4H-silicon carbide, Al_{Si}–V_{Si} pair; r2SCAN (remark: Al_Si–v_Si(-1) can rearrange into a lower defect; Al_Si–v_Si can rearrange into a lower defect; v_Si can rearrange into a lower defect); Eb ((Al_{Si}-V_{Si})⁻ formed from Al_{Si}⁻ + V_{Si}⁰, isolated defects minus complex) -0.15 eV
hexagonal boron nitride, N_{B}–N_{B} pair; r2SCAN (remark: the host may rearrange around N_B–N_B(-1); the host may rearrange around N_B(-1)); Eb ((N_{B}-N_{B})⁻ formed from N_{B}⁻ + N_{B}⁰, isolated defects minus complex) 0.62 eV
β-silicon nitride, Ge_{Si}–Mg_{Si} pair; HSE06 (remark: the host may rearrange around Ge_Si–Mg_Si(+1)); Eb (Fermi energy at the valence band edge, isolated defects minus complex) 0.15 eV
diamond-cubic germanium, C_{Ge}–Li_{i} pair; HSE06; Eb ((C_{Ge}-Li_{i})⁺ formed from C_{Ge}⁰ + Li_{i}⁺, isolated defects minus complex) -0.12 eV
monoclinic ZrO2 [P21/c], Sr on Zr's site next to interstitial H; r2SCAN; Eb ((Sr_{Zr}-H_{i})⁻ formed from Sr_{Zr}²⁻ + H_{i}⁺, isolated defects minus complex) 0.67 eV; Eb ((Sr_{Zr}-H_{i})³⁻ formed from Sr_{Zr}²⁻ + H_{i}⁻, isolated defects minus complex) -0.02 eV
zinc-blende gallium arsenide [F-43m], S_{As}–V_{Ga} pair; HSE06 (remark: v_Ga can rearrange into a lower defect); Eb ((S_{As}-V_{Ga})⁰ formed from S_{As}⁺ + V_{Ga}⁻, isolated defects minus complex) 1.00 eV; Eb ((S_{As}-V_{Ga})⁻ formed from S_{As}⁺ + V_{Ga}²⁻, isolated defects minus complex) 1.19 eV; Eb ((S_{As}-V_{Ga})²⁻ formed from S_{As}⁺ + V_{Ga}³⁻, isolated defects minus complex) 1.42 eV
diamond cubic silicon, Al_{Si}–Se_{Si} pair; r2SCAN; Eb ((Al_{Si}-Se_{Si})⁺ formed from Al_{Si}⁻ + Se_{Si}²⁺, isolated defects minus complex) 1.47 eV; Eb ((Al_{Si}-Se_{Si})⁰ formed from Al_{Si}⁻ + Se_{Si}⁺, isolated defects minus complex) 1.09 eV
monoclinic hafnium oxide [P21/c], C_{O}–W_{Hf} pair; HSE06 (remark: the host may rearrange around C_O–W_Hf(+8); C_O–W_Hf(+8) may not be converged; C_O–W_Hf can rearrange into a lower defect; the host may rearrange around C_O(+6); C_O(+6) may not be converged); Eb ((C_{O}-W_{Hf})⁸⁺ formed from C_{O}⁶⁺ + W_{Hf}²⁺, isolated defects minus complex) -2.53 eV
cubic gallium antimonide, Be_{Ga}–Si_{Sb} pair; r2SCAN; Eb ((Be_{Ga}-Si_{Sb})²⁻ formed from Be_{Ga}⁻ + Si_{Sb}⁻, isolated defects minus complex) -0.49 eV
2H-MoS2 [P63/mmc], Nb on Mo's site next to a vacancy of Mo; r2SCAN; Eb ((Nb_{Mo}-V_{Mo})⁻ formed from Nb_{Mo}⁻ + V_{Mo}⁰, isolated defects minus complex) 0.26 eV; Eb ((Nb_{Mo}-V_{Mo})²⁻ formed from Nb_{Mo}⁻ + V_{Mo}⁻, isolated defects minus complex) -0.13 eV
MgO (magnesium oxide) [Fm-3m], Sc_{Mg}–Ti_{Mg} pair; PBE0; Eb ((Sc_{Mg}-Ti_{Mg})³⁺ formed from Sc_{Mg}⁺ + Ti_{Mg}²⁺, isolated defects minus complex) -0.89 eV; Eb ((Sc_{Mg}-Ti_{Mg})²⁺ formed from Sc_{Mg}⁺ + Ti_{Mg}⁺, isolated defects minus complex) -0.41 eV; Eb ((Sc_{Mg}-Ti_{Mg})⁺ formed from Sc_{Mg}⁺ + Ti_{Mg}⁰, isolated defects minus complex) 0.21 eV; Eb ((Sc_{Mg}-Ti_{Mg})⁰ formed from Sc_{Mg}⁰ + Ti_{Mg}⁰, isolated defects minus complex) 0.80 eV
HfZrO4 (HZO) [Pc], Si_{Hf}–V_{Hf} pair, an ordered alloy; HSE06 (remark: the host may rearrange around Si_Hf–v_Hf(0); v_Hf(0) can rearrange into a lower defect; the host may rearrange around v_Hf(0); v_Hf can rearrange into a lower defect); Eb (neutral pair from neutral constituents, isolated defects minus complex) 1.26 eV
cubic yttrium oxide, Al_{Y}–Zr_{Y} pair; PBE0; Eb ((Al_{Y}-Zr_{Y})²⁺ formed from Al_{Y}⁺ + Zr_{Y}⁺, isolated defects minus complex) -0.02 eV; Eb ((Al_{Y}-Zr_{Y})⁺ formed from Al_{Y}⁰ + Zr_{Y}⁺, isolated defects minus complex) 0.18 eV; Eb ((Al_{Y}-Zr_{Y})⁰ formed from Al_{Y}⁰ + Zr_{Y}⁰, isolated defects minus complex) 0.28 eV; Eb ((Al_{Y}-Zr_{Y})⁻ formed from Al_{Y}⁻ + Zr_{Y}⁰, isolated defects minus complex) 0.26 eV
InGaZnO4 (IGZO) [P2/m], Al_{Ga}–V_{Ga} pair, an ordered alloy; HSE06 (remark: Al_Ga–v_Ga can rearrange into a lower defect; v_Ga can rearrange into a lower defect); Eb ((Al_{Ga}-V_{Ga})³⁻ formed from Al_{Ga}⁰ + V_{Ga}³⁻, isolated defects minus complex) 0.05 eV
α-alumina [R-3c], F_{O}–V_{Al} pair; PBE0 (remark: F_O–v_Al(+3) can rearrange into a lower defect; the host may rearrange around F_O–v_Al(+3); v_Al(+2) can rearrange into a lower defect; the host may rearrange around v_Al(+2); v_Al can rearrange into a lower defect); Eb ((F_{O}-V_{Al})³⁺ formed from F_{O}⁺ + V_{Al}²⁺, isolated defects minus complex) 0.27 eV
wurtzite gallium nitride, Fe_{Ga}–Zn_{Ga} pair; HSE06; Eb (Fermi energy at the valence band edge, isolated defects minus complex) 0.36 eV; Eb (Fermi energy at mid-gap, isolated defects minus complex) 0.04 eV; Eb (Fermi energy at the conduction band edge, isolated defects minus complex) -0.41 eV; Eb (neutral pair from neutral constituents, isolated defects minus complex) 0.36 eV